Computed values

When SnO2 (Ibam) (at 6 GPa) is calculated with DFT-LDA (remark: without LO-TO splitting), the maximum zone-center phonon frequency (no LO-TO splitting) is 679 1/cm. Experimentally, SnO2 (rutile, P42/mnm) at ambient pressure has a highest zone-centre phonon of 776 cm⁻¹ (B2g Raman).
When W2IrPt (P4/mmm) is calculated with DFT (PBEsol) (remark: without LO-TO splitting), the maximum zone-center phonon frequency (no LO-TO splitting) is 185 1/cm.
When PdTe2 (P-3m1) (+2% uniaxial strain along [11-20], other dimensions held) is calculated with SevenNet-l3i5 (machine-learned potential) (remark: without LO-TO splitting), the maximum zone-center phonon frequency (no LO-TO splitting) is 156 1/cm.
We ran BEEF-vdW on CH$_{5}$NO$_{2}$ (Pc) (remark: without LO-TO splitting) and found that its maximum zone-center phonon frequency (no LO-TO splitting) is 3213 1/cm.
When KBaSF (P4/nmm) is calculated with PET-MAD-S 1.6 (machine-learned potential) (remark: without LO-TO splitting), the maximum zone-center phonon frequency (no LO-TO splitting) is 302 1/cm.
When Ba$_{2}$IrCu (R3m) (+0.75% biaxial strain in the (0001) plane) is calculated with DFT (r2SCAN) (remark: without LO-TO splitting), the maximum zone-center phonon frequency (no LO-TO splitting) is 175 1/cm.
When V3C4 (Immm) (on the lattice of V3B4) is calculated with DFT (r2SCAN) (remark: without LO-TO splitting), the maximum zone-center phonon frequency (no LO-TO splitting) is 1132 1/cm.
We ran DFT (r2SCAN) on Nb$_{3}$Pt$_{2}$ (I4/mmm) (remark: without LO-TO splitting) and found that its maximum zone-center phonon frequency (no LO-TO splitting) is 239 1/cm.
When Ti6Cd2Cu (Fmmm) (+2.25% uniaxial strain along [010], other dimensions held) is calculated with PET-MAD-S 1.6 (machine-learned potential) (remark: without LO-TO splitting), the maximum zone-center phonon frequency (no LO-TO splitting) is 266 1/cm.
We ran hybrid DFT (HSE06) on Sc3Se2S (Immm) (+2% uniaxial strain along [001]) (remark: without LO-TO splitting) and found that its maximum zone-center phonon frequency (no LO-TO splitting) is 383 1/cm.
We ran DFT (PBEsol) on Y3Cu2Al (P4/mmm) (remark: without LO-TO splitting) and found that its maximum zone-center phonon frequency (no LO-TO splitting) is 244 1/cm.
When Hg$_{2}$SeTe (R3m) (+1.5% biaxial strain in the (11-20) plane) is calculated with PET-OMat-S (machine-learned potential) (remark: without LO-TO splitting), the maximum zone-center phonon frequency (no LO-TO splitting) is 151 1/cm.